First-principles data

* La-doped tetragonal (P42/nmc) HfO₂ with La on 12.5% of cation sites and compensating vacancies on 3.12% of O sites, stress-free, Hf₂₈La₄O₆₂ SQS supercell, one configuration: r2SCAN+rVV10 (remark: not checked against measurements; the tetragonal cell is distorted, and is tetragonal only on average; nearer to cubic than to tetragonal) bulk modulus (Voigt–Reuss–Hill average) 178 GPa, arithmetic mean of the Voigt and Reuss shear moduli 61 GPa
* single N-for-O substitution in a low-density model of amorphous InGaZnO₄ at 5.53 g/cm³, avg. over sites: DD-PBE0 (remark: a learned potential made the glass; not checked against measurements, and a related check on crystals missed; a single hole may be bound too weakly) correlation energy U including structural relaxation 0.02 eV
* Si-doped tetragonal ZrO₂ (P42/nmc) with 6.25% of the cation sites substituted, film constrained in plane to the (001) net of the polar phase, biaxially strained by -3%, own lowest-energy orientation, alloy modeled by one Zr₃₀Si₂O₆₄ SQS: r2SCAN+rVV10 (remark: this method missed its lab check; the tetragonal cell is distorted, and is tetragonal only on average) average low-frequency dielectric constant at constant strain 28.8, static relative permittivity perpendicular to the film (constant strain, fourfold axis normal to the film) 19.4, smallest principal value of εr^S (static) 19.1, ε2^S (static, ε1^S ≤ ε2^S ≤ ε3^S, principal values) 30.1, largest principal static relative permittivity ε^S 37.2
* NiSi [Pnma], Cl trapped at a vacancy of Si, Cl next to 6 Ni, including the vacancy's formation, Cl taken from HCl with release of H2, removed Si referred to the pure element: r²SCAN (remark: not checked against measurements) E_sol (no ZPE) 3.39 eV, solution energy E_sol including zero-point energy 3.39 eV
* gaseous ZnCl(OPh), name: chloro(phenoxo)zinc: B2GP-PLYP-D3(BJ)//ωB97X-D3(BJ) (remark: not checked against measurements) IE_v 8.35 eV, adiabatic IE 8.09 eV, electron affinity (vertical) 0.16 eV, AEA 1.18 eV, first VDE of the corresponding monoanion 2.59 eV
* hexagonal La2O3 [P-3m1], interstitial H next to interstitial O, charge 0, spin 1/2, about Cs symmetry: PBEsol on HSE06 geometries (remark: this charge is never the stable one) total spin population on the H atoms 0.02 electrons, total spin population on the La atoms 0.04 electrons, total spin population on the O atoms 0.95 electrons
* bixbyite In2O3 [Ia-3], Be on In's site, on the In site with 6 O neighbours at a mean 2.19 Å, net spin 2 μB at charge +1 and 1 μB at charge 0: HSE (remark: the same atoms are lower as another defect; from an extrapolated curve; such values missed their lab check) reorganization energy in charge state +1, from the optimized geometry of charge state 0 0.97 eV, SHR in charge state +1, from the geometry of charge state 0 31
* Si-I, Cu on a lattice site, charge 0, spin 1/2, about Cs symmetry, nucleus: Si with 4 Si at 2.34 to 2.36 Å, 2.34 Å from the atom with the most spin, mean of 2 alike: HSE (remark: not the lowest state that a search found; not HSE06's ground state; may be spin-contaminated; sensitive to the k-mesh; the isotropic part lacks core polarization) ²⁹Si isotropic hyperfine coupling constant -8.59 MHz, ²⁹Si anisotropic hyperfine parameter b (with A∥ = a + 2b) -4.51 MHz
* hexagonal SiC [P6₃mc, #186], 1/3[-1-123](11-22) slip, d = 0.99 Å between the atomic planes on either side of the cut: r²SCAN (remark: not checked against measurements) unstable stacking fault energy γ_usf with in-plane relaxation also allowed 5080 mJ/m², normalized displacement at the GSFE curve maximum, with sideways relaxation also allowed 0.75
* a free-standing (10-10) film of 6 cation layers cut from wurtzite (P63mc) AlN, bare: r2SCAN on r2SCAN+rVV10 geometries (remark: not checked against measurements) specific surface energy (mean of both faces) 2.45 J m⁻², E − E_bulk(wurtzite, P63mc) 392.6 meV per cation, size of the vacuum-level shift from one face to the other 0.00 eV
* amorphous 5:1:3 indium-gallium-zinc oxide, O atom (bonded to 2 In, 1 Ga and 1 Zn at 1.84 to 2.28 Å), defect-free quenched configuration #1: r2SCAN with semicore states (remark: such values missed their lab check; a learned potential made the glass) oxygen-17 quadrupolar coupling C_Q 1.88 MHz
* amorphous In-Zn oxide (In:Zn = 1:1), Zn atom (bonded to 4 O at 1.93 to 2.01 Å) (the higher in coupling of 2 such), defect-free, quenched sample 2: r2SCAN with semicore states (remark: such values missed their lab check; a learned potential made the glass) electric quadrupole interaction constant C_Q(⁶⁷Zn) 20.5 MHz